Calculated properties

According to GGA-PBEsol, PdMn7 (space group No. 225) (-2% (001) biaxial strain) (remark: doubtful) has a volumetric mass density of 9.318 g/cc, a mean NN distance of 2.445 Å, a minimum first-shell distance around Pd of 2.445 Å, a longest Pd–X distance (X = first-shell neighbor) of 2.517 Å and a strain component in the direction normal to (001) of 3.686 %.
At the vdW-DF-cx level, MgScAu2Si2 (space group No. 187) shows a near-Fermi-level density of states (DOS, window half-width ≈ 0.2 eV) of 0.347 states/eV per atom.
According to r²SCAN+rVV10, Fe3Ni3Sb2As (space group P-6) (remark: not the ground state) has a net magnetic moment μ of 0.90 μB/atom.
According to GGA-PBEsol, ordered ZnS0.8Se0.2 (space group No. 82) has a bulk modulus K of 76 GPa.
At the r²SCAN+SOC level, BeMgGe2As4 (space group No. 121) (remark: doubtful: it includes the strain energy of another functional's geometry) shows a ΔHf of -0.26 eV/atom.
According to r²SCAN, NaMoAl2F6 (space group Fm-3m) has a lowest zone-center optical phonon frequency (negative if imaginary) of -137.2 cm^-1.
At the PET-OMAD-S+D3(BJ) (machine-learned potential) level, MgCdHg2S4 (space group No. 156) shows a cell volume per atom of 23.7 Å³/atom.
At the LDA level, CaNi2B2 (space group No. 15) shows a near-Fermi-level density of states (DOS, window half-width ≈ 0.2 eV) of 0.264 states/eV per atom.
At the PET-OMat-S (machine-learned potential) level, ScGa5N6 (space group P-4m2) shows a bulk modulus K of 158 GPa.
According to HSE, BaSr2InO (space group No. 123) has a calculated energy gap of 0.00 eV.
At the HSE level, LuInSe2 (space group No. 160) (+1% (0001) biaxial strain) shows a lowest zone-center optical phonon frequency (negative if imaginary) of 38.40 cm^-1.
At the TASK level, Ce2PdZnO6 (space group No. 148) shows a net magnetic moment μ of 0.20 μB/atom.
At the GGA-PBEsol level, tetrarooseveltite (bismuth orthoarsenate) (-0.5% (110) biaxial strain) shows a static εr of 28.7.
According to HSE, Pd3PtGeSi3 (space group No. 99) has a cell volume per atom of 14.7 Å³/atom.
According to WC, ZnRuGa (space group Cmcm) has a cell volume per atom of 13.8 Å³/atom.
According to MACE-MPA-0 (machine-learned potential), Ga5N2As3 (space group R3m) (at 12 GPa) (remark: without LO-TO splitting) has a highest-frequency Γ mode without LO–TO splitting of 605 cm^-1.
At the LDA level, Hg3ZnSeS2Te (space group No. 8) shows a bulk modulus K of 60 GPa.
At the GGA-PBEsol level, TaB4 (tantalum tetraboride) (space group No. 194) shows a bulk modulus K of 270 GPa.
According to Tersoff (force field), ordered Ge0.125Si0.875 (space group No. 156) (-1% (10-10) biaxial strain) has a cell volume per atom of 20.1 Å³/atom.
At the HSE level, Au2InGaSe4 (space group No. 121) shows a calculated energy gap of 0.00 eV.
According to HSE, Sr2YLaIr (space group P4/mmm) has an elastic stiffness constant C33 of 96.47 GPa, an elastic stiffness constant C44 of 18.36 GPa, a Hill-averaged Poisson ratio of 0.294, a longitudinal sound velocity vl (polycrystalline) of 3.416 km/s, a vt (polycrystal) of 1.845 km/s and an elastic Debye temperature θD of 180.7 K.
According to HSE03, Ag2ZnGa (space group No. 119) has a near-Fermi-level density of states (DOS, window half-width ≈ 0.2 eV) of 0.259 states/eV per atom and an average Fermi velocity of 9.816 10⁵ m/s.
At the r²SCAN level, VPd3 (space group No. 69) shows a near-Fermi-level density of states (DOS, window half-width ≈ 0.4 eV) of 0.908 states/eV per atom, a spin polarisation near the Fermi level of 37.11 % and a maximum site-projected spin moment of 1.473 Bohr magnetons.
At the BLYP level, PtCu (space group No. 99) shows a cell volume per atom of 14.8 Å³/atom.